Calculated properties

Calculations on NaGaH (space group R-3m) with MACE-MPA-0 (machine-learned potential) yield a formation energy of -0.17 eV per atom.

With PET-OMat-S (machine-learned potential), we obtain for BaAl₂Si₂ (space group P3̄m1, No. 164) a formation energy of -0.26 eV per atom.

With HSE06+D3(BJ), we obtain for SnPt₃S₆Se₂ (space group P3m1, No. 156) a formation energy of -0.53 eV per atom.

With AM05, we obtain for LiIn₃ (space group I4/mmm, No. 139) a formation energy of -0.16 eV per atom.

With r²SCAN, we obtain for Ta2RuV2N5 (space group P3m1) a formation energy of -0.84 eV per atom.

Calculations on La3In2Al (space group P-3m1) with optB88-vdW (remark: doubtful: it includes the strain energy of another functional's geometry) yield a formation energy of -0.48 eV per atom.

With SevenNet-l3i5 (machine-learned potential), we obtain for CdHfAs₂ (space group R3̄m, No. 166) a formation energy of -0.43 eV per atom.

With r2SCAN+D3(BJ), we obtain for BaPtTeO₆ (space group P312, No. 149) a formation energy of -1.59 eV per atom.

With MS-B86bl, we obtain for Sc₄PAsBi₂ (space group P2/m, No. 10) (remark: doubtful: it includes the strain energy of another functional's geometry) a formation energy of -1.09 eV per atom.

With r2SCAN+SOC, we obtain for In₃Al₂P₂As₃ (space group R3m, No. 160) a formation energy of -0.46 eV per atom.

With r2SCAN+D3(BJ), we obtain for MgTiTeO₆ (space group P312, No. 149) a formation energy of -2.29 eV per atom.

With HSE, we obtain for CuZn₂Ga (space group P6₃/mmc, No. 194) a formation energy of -0.03 eV per atom.

Calculations on LaPdBi₂ (space group P4/nmm, No. 129) with r²SCAN yield a formation energy of -0.81 eV per atom.

With RPA@r2SCAN, we obtain for HfTiVN₃ (space group Imm2, No. 44) (remark: doubtful: it includes the strain energy of another functional's geometry) a formation energy of -1.52 eV per atom.

Calculations on CaAu2In2 (space group I4/mmm) with AM05 (remark: doubtful: it includes the strain energy of another functional's geometry) yield a formation energy of -0.42 eV per atom.

With r²SCAN, we obtain for MgPb₂S₃ (space group P3m1, No. 156) a formation energy of -0.86 eV per atom.